* gas-phase electron-impact dissociative ionization Ba(OH) + e⁻ → Ba⁺ + OH + 2e⁻: PBE0-D3(BJ)//ωB97X-D3(BJ) (remark: not checked against measurements) thermodynamic threshold (T = 0 K) 9.66 eV
* pair of neutral Mg and Co atoms in vacuum, ΔE = E_pair − ΣE_atom, lowest electronic state identified: scalar-relativistic CCSD(T) (remark: not checked against measurements) interaction potential at an internuclear distance of 0.45 Å 876.7 eV, interaction potential at an internuclear distance of 0.5 Å 643.3 eV, interaction potential at an internuclear distance of 0.6 Å 370.6 eV, interaction potential at an internuclear distance of 0.7 Å 228.1 eV, interaction potential at an internuclear distance of 0.8 Å 141.7 eV, interaction potential at an internuclear distance of 0.9 Å 86.55 eV
* β-Si3N4, Si(i), total spin moment of 1 μB in the +3 charge state and 0 μB in the +2 charge state, with a metastable structure in the +2 charge state: DFT-HSE06 total mass-weighted distortion ΔQ (+3/+2) 1.94 amu^½ Å, largest atomic displacement between the +3 and +2 charge states 0.28 Å
* the reaction Al(CH3)2Cl* → Al(CH3)Cl* + CH3* on Al-terminated θ-CuAl2(001): rev-vdW-DF2 (remark: this method missed its lab check) activation energy (E_a) relative to the adsorbed reactant state 0.34 eV, transition-state energy referenced to the vapour-phase reactant -0.98 eV
* clean CoSi2(111) with the surface stacking sequence Si/Co/Si, surface Si atom (bonded to H, 3 Co and 3 Si; level with the adsorbate-free surface's top heavy atom) beside reacted AlHMe2 (split into CH3Al (on Co and Si), H (on Co and Si) and CH3 (on Si)), areal coverage of 0.91 per square nanometer: r2SCAN+rVV10 (remark: other products may be lower) length of the Si–H bond 1.69 Å, distance from Si to its nearest bonded Co neighbour 2.23 Å, longest Si-Co bond distance 2.30 Å, shortest Si–Si bond 2.58 Å, longest Si-Si bond distance 2.59 Å
* a-SiO2 slab with 4.1 surface OH per nm², reaction O-H* + Mo(NtBu)2(NMe2)2 → O-Mo(NtBu)2(NMe2)* + HNMe2 (Mo(NtBu)2(NMe2)2 = bis(tert-butylimido)bis(dimethylamido)molybdenum) at a full inhibitor layer of butylphosphonic acid (bound by BuPO3H2 + OH* → PC4H10O3* + H2O; 3.4 per nm²), less one molecule per cell,, cell footprint 1.45 nm²: r2SCAN+rVV10 (remark: one patch of a glass that a learned potential made; the slab has a lower form) d(H–N) of the reacting pair at the TS 1.03 Å, d(Mo–O) of the reacting pair at the TS 2.89 Å, d(O–H) of the reacting pair at the TS 1.98 Å, d(Mo–N) of the reacting pair at the TS 2.22 Å
* SrAg5 [P6/mmm], r2SCAN structure: LAK average carrier speed at the Fermi level 10.2 ×10⁵ m/s
* amorphous In-Ga oxide (In:Ga = 3:1), O atom (bonded to 2 In and 1 Ga; 3.81 Å from the defect) at an O vacancy (charge +2; the missing O was bonded to 2 In and 2 Ga; nearest metals In at 2.2 Å, Ga at 2.4 Å, In at 2.5 Å, Ga at 2.6 Å and Ga at 3.4 Å): HSE06 on r2SCAN geometries (remark: such values missed their lab check; a learned potential made the glass; includes a lasting rearrangement of the glass) nuclear quadrupole coupling constant C_Q of ¹⁷O 4.74 MHz
* solid C8H20GeN2O2 (SMILES CN(C)CC[O][Ge][O]CCN(C)C), molecular solid, SG P212121, 8 f.u./primitive cell: r2SCAN+rVV10//rev-vdW-DF2 (remark: the same calculation in rev-vdW-DF2 missed its lab check on differences between like compounds) magnitude of the static lattice energy (vibrations neglected) 102.1 kJ mol⁻¹, ΔH_sub(298 K) estimated as ΔE_static − 2RT 97.2 kJ mol⁻¹
* reaction of adsorbed HF with adsorbed O to form adsorbed OH and adsorbed F on rhodium (211): rev-vdW-DF2 (remark: this method missed its lab check; a lower minimum lies just before the saddle; the top lies below the separated reactants or products) reaction barrier referenced to the separately adsorbed reactants -0.09 eV
* (110)-cut slab of B1-MgO (Fm-3m) with 10 cationic layers and vacuum on both sides, (2×2) cell, 1 NH3(ads)/50 Å² on each side: one-shot HSE06 on r2SCAN+rVV10 orbitals and geometries (remark: this method missed its lab check; sensitive to the arrangement of H; the k-mesh can miss a band edge) IE from the bulk valence band edge (two-face mean) 6.54 eV
* CHOH* → HCO* + H* on the Si-terminated tetragonal MoSi2(112) surface: optB88-vdW//rev-vdW-DF2 (remark: not checked against measurements; the surface itself rearranges) Δ_rE for separately adsorbed species -0.64 eV
* oxygen vacancy in low-density amorphous InGaZnO4 (5.24 g/cm³), site-averaged: r2SCAN + transition-state theory (remark: a learned potential made the glass; not checked against measurements) log10 k_hop(100 °C) in s⁻¹, minimum-E_m vacancy jump, vacancy charge +2 3.8, log10 k_hop(250 °C) in s⁻¹, minimum-E_m vacancy jump, vacancy charge +2 6.5, log10 k_hop(400 °C) in s⁻¹, minimum-E_m vacancy jump, vacancy charge +2 7.9
* 3C-SiC [F-43m, No. 216], Sc(C), charge state +3, off-site Sc (interstitial–vacancy-like), free-carrier scattering neglected, defect concentration 1×10²⁰ cm⁻³, 300 K, RTA: HSE06 (partly with r2SCAN force constants) + T-matrix and Boltzmann transport (remark: the same calculation in r2SCAN missed its lab check on dopants that give free carriers; the defect's scattering is probably a little low; from a small supercell, whose images affect the defect strongly; rough, as an atom is too loosely held to be harmonic) phonon frequency at 50% cumulative lattice thermal conductivity 3.1 THz, phonon mean free path at 50% cumulative thermal conductivity 470 nm
* the gas-phase protolysis Si(CH3)3(N(CH3)2) + N2H4 → Si(CH3)3(NHNH2) + HN(CH3)2: PBE0-D3(BJ)//ωB97X-D3(BJ) (remark: the same calculation in ωB97M-V missed its lab check on activation energies) H(TS) − H(separated reactants) at 298 K on the singlet (S = 0) surface 115.5 kJ mol⁻¹
* GaN(10-10) with one OH on each top Ga and one H on each top N, with adsorbed NH3, molecularly adsorbed at 1.01 per nm²: r2SCAN+rVV10 shortest H···N hydrogen-bond distance (surface O-H donor) 1.91 Å, largest change in d(N–H) from the free to the adsorbed molecule 0.010 Å